Computed values

Compound  Case  Method  Remark  Result
O vacancy in TiN(001)/a-HfO<sub>2</sub>/TiN(001)  in amorphous HfO<sub>2</sub>, 9.2 Å from the outermost electrode layer at interface 1, site with 3 Hf nearest neighbours, areal density 8.6×10¹³ cm⁻²  DFT-HSE06  one site in one model  stable charge state for E<sub>F</sub> at the electrode Fermi level 2 e; defect-to-electrode electron transfer (Bader charge analysis) 1.08; shortest distance across the vacancy, Hf-Hf 3.29 Å
V_O in an o-phase Hf<sub>0.5</sub>Zr<sub>0.5</sub>O<sub>2</sub> MIM capacitor (TiN(111) electrodes, 5.6 added O per nm²)  6.3×10¹³ defects/cm² in orthorhombic Hf<sub>0.5</sub>Zr<sub>0.5</sub>O<sub>2</sub>, on sites bonded to 2 Hf and 2 Zr, 8.9 Å from the electrode's outermost atomic layer at interface 1  DFT-HSE06  one site in one model; includes a false magnetism of the electrode  stable charge state for E<sub>F</sub> at the electrode Fermi level 0.00 e; defect-to-electrode electron transfer (Bader charge analysis) 0.00; shortest cross-vacancy distance d_Zr–Hf 3.37 Å
extra H atom at an interstitial site in an m-ZrO<sub>2</sub>(010) stack between TiN(001) electrodes, O-enriched by 5.5 per nm²  sheet concentration of 9.2×10¹³ cm⁻² in monoclinic-phase ZrO<sub>2</sub>, located 10.9 Å from the electrode's outer atomic plane at interface 1  DFT-HSE06  one site in one model  stable charge state for E<sub>F</sub> at the electrode Fermi level 1 e; defect-to-electrode electron transfer (Bader charge analysis) 0.39; shortest bond distance from the H atom, to a neighboring O 0.970 Å; Bader charge of the H atom 0.60 e
oxygen vacancy in Ru(0001)/a-HfO<sub>2</sub>/Ru(0001) stack  in amorphous HfO<sub>2</sub>, 7.5 Å from the outermost electrode layer at interface 1, site with 3 Hf nearest neighbours, areal density 10.5×10¹³ cm⁻²  DFT-HSE06  one site in one model; the defect moves or rebonds away from this site; run without spin  stable charge state for E<sub>F</sub> at the electrode Fermi level 2 e; defect-to-electrode electron transfer (Bader charge analysis) 0.75; shortest distance across the vacancy, Hf-Hf 3.61 Å
interstitial O in a Ti<sub>3</sub>AlC(001)/m-HfO<sub>2</sub>(001)/Ti<sub>3</sub>AlC(001) stack  sheet concentration of 7.5×10¹³ cm⁻² in monoclinic-phase HfO<sub>2</sub>, located 7.6 Å from the electrode's outer atomic plane at interface 1  DFT-r2SCAN  one site in one model; the defect moves or rebonds away from this site  stable charge state for E<sub>F</sub> at the electrode Fermi level -2 e; defect-to-electrode electron transfer (Bader charge analysis) -0.46; Bader charge of the O atom -1.32 e; shortest bond distance from the O atom, to a neighboring Hf 2.03 Å
La on Hf's site in a stack of monoclinic HfO2(010) between W(110) electrodes  10.5 Å from the electrode's outer plane at interface 1, in the monoclinic HfO2, at a site bonded to 7 O, 9.4×10¹³ per cm²  LAK  one site in one model  stable charge state for E<sub>F</sub> at the electrode Fermi level -1 e; defect-to-electrode electron transfer (Bader charge analysis) -0.30; Bader charge of the La atom 2.17 e
N in place of O in the a-SiO<sub>2</sub> stack between Mo(110) electrodes, with an added 1.8 O/nm²  in amorphous SiO<sub>2</sub>, 8.9 Å from the outermost electrode layer at interface 1, site with 2 Si nearest neighbours, areal density 8.9×10¹³ cm⁻²  DFT-r2SCAN  one site in one model  stable charge state for E<sub>F</sub> at the electrode Fermi level -1 e; defect-to-electrode electron transfer (Bader charge analysis) -0.35; Bader charge of the N atom -2.27 e; shortest bond distance from the N atom, to a neighboring Si 1.61 Å
interstitial O in a Mo(110)/m-HfO<sub>2</sub>(010)/Mo(110) stack  sheet concentration of 9.4×10¹³ cm⁻² in monoclinic-phase HfO<sub>2</sub>, located 9.8 Å from the electrode's outer atomic plane at interface 1  DFT-HSE06  one site in one model; the defect moves or rebonds away from this site  stable charge state for E<sub>F</sub> at the electrode Fermi level -2 e; defect-to-electrode electron transfer (Bader charge analysis) -0.55; shortest bond distance from the O atom, to a neighboring Hf 2.03 Å; Bader charge of the O atom -1.34 e
O vacancy in a stack of orthorhombic Hf0.5Zr0.5O2 between W(001) electrodes  7.5×10¹³ defects/cm² in orthorhombic Hf<sub>0.5</sub>Zr<sub>0.5</sub>O<sub>2</sub>, on sites bonded to 2 Hf and 1 Zr, 6.8 Å from the electrode's outermost atomic layer at interface 1  DFT-HSE06  one site in one model; another charge is nearly as low  stable charge state for E<sub>F</sub> at the electrode Fermi level 0.00 e; defect-to-electrode electron transfer (Bader charge analysis) -0.01; shortest cross-vacancy distance d_Hf–Zr 3.52 Å
interstitial O in a stack of amorphous Al<sub>2</sub>O<sub>3</sub> sandwiched between Mo(110) electrodes, with an excess of 6.2 O per nm²  6.2 Å from the electrode's outer plane at interface 1, in the amorphous Al<sub>2</sub>O<sub>3</sub>, 8.9×10¹³ per cm²  LAK  one site in one model  stable charge state for E<sub>F</sub> at the electrode Fermi level -2 e; defect-to-electrode electron transfer (Bader charge analysis) -0.90; Bader charge of the O atom -1.73 e